Within hybrid DFT (HSE06), a tin-on-silver antisite in tetragonal Ag₂BeSnS₄ (I4̄) (direct coordinates 0 0.5 0.25, Wyckoff symbol 2c) is found to have a (3+/2+) level relative to the valence band maximum of 0.22 eV, a (3+/2+) level's depth below the conduction band minimum of 1.85 eV, a (2+/1+) level relative to the valence band maximum of 0.34 eV, a (2+/1+) level's depth below the conduction band minimum of 1.73 eV, a (1+/1−) level relative to the valence band maximum of 1.90 eV and a (1+/1−) level's depth below the conduction band minimum of 0.17 eV.
Within r2SCAN with HSE06 band edges, Co on V's site in CaBi6V4O20 (P-1) (site 2i at 0.34 0.38 0.25) is found to have a (1−/2−) level relative to the valence band maximum of 2.17 eV, a (1−/2−) level's depth below the conduction band minimum of 1.82 eV, a (2−/3−) level relative to the valence band maximum of 2.85 eV and a (2−/3−) level's depth below the conduction band minimum of 1.14 eV.